Calculated properties

Pd$_8$SbP$_2$ (C2/m) | PBEsol+DMFT | maximum long-time d-shell magnetic moment in the paramagnetic phase 0.012 Bohr magnetons | maximum instantaneous local moment of a d shell 0.739 Bohr magnetons | m*/m$_{band}$ 1.036
Co$_3$Al$_4$ (I4/mmm), (001)-plane biaxial strain: -0.75% | PBEsol+DMFT | maximum long-time d-shell magnetic moment in the paramagnetic phase 0.515 Bohr magnetons | maximum instantaneous local moment of a d shell 1.414 Bohr magnetons | m*/m$_{band}$ 1.974
CoAg (P4/nmm) | PBEsol+DMFT | maximum long-time d-shell magnetic moment in the paramagnetic phase 1.101 Bohr magnetons | maximum instantaneous local moment of a d shell 1.692 Bohr magnetons | m*/m$_{band}$ 3.557
Nd$_2$MnReSn$_2$ (P-4m2), at p = 4.5 GPa | PBEsol+DMFT | maximum long-time d-shell magnetic moment in the paramagnetic phase 3.081 Bohr magnetons | maximum instantaneous local moment of a d shell 3.329 Bohr magnetons
hematite (ferric oxide) | PBEsol+DMFT | maximum long-time d-shell magnetic moment in the paramagnetic phase 4.714 Bohr magnetons | maximum instantaneous local moment of a d shell 4.740 Bohr magnetons
copper iron sulfide (P-4m2) | PBEsol+DMFT | maximum long-time d-shell magnetic moment in the paramagnetic phase 1.529 Bohr magnetons | maximum instantaneous local moment of a d shell 2.294 Bohr magnetons | m*/m$_{band}$ 2.484
Sc$_3$CoPt$_2$ (P4/mmm) | PBEsol+DMFT | maximum long-time d-shell magnetic moment in the paramagnetic phase 0.482 Bohr magnetons | maximum instantaneous local moment of a d shell 1.506 Bohr magnetons | m*/m$_{band}$ 1.474
MnTe2 (C2/m) | PBEsol+DMFT | maximum long-time d-shell magnetic moment in the paramagnetic phase 3.078 Bohr magnetons | maximum instantaneous local moment of a d shell 3.317 Bohr magnetons
Mn$_4$HgS$_4$Te (Cm), keeping the Cd$_4$HgS$_4$Te lattice | PBEsol+DMFT | maximum long-time d-shell magnetic moment in the paramagnetic phase 4.837 Bohr magnetons | maximum instantaneous local moment of a d shell 4.853 Bohr magnetons
Zr6MnSn2 (P-62m), at 6 GPa | PBEsol+DMFT | maximum long-time d-shell magnetic moment in the paramagnetic phase 0.375 Bohr magnetons | maximum instantaneous local moment of a d shell 2.007 Bohr magnetons | m*/m$_{band}$ 1.077
Ag$_3$VSe$_4$ (Imm2) | PBEsol+DMFT | maximum long-time d-shell magnetic moment in the paramagnetic phase 0.572 Bohr magnetons | maximum instantaneous local moment of a d shell 1.877 Bohr magnetons | m*/m$_{band}$ 1.826
FeIn$_5$ (I4/mcm) | PBEsol+DMFT | maximum long-time d-shell magnetic moment in the paramagnetic phase 1.844 Bohr magnetons | maximum instantaneous local moment of a d shell 2.337 Bohr magnetons | m*/m$_{band}$ 3.332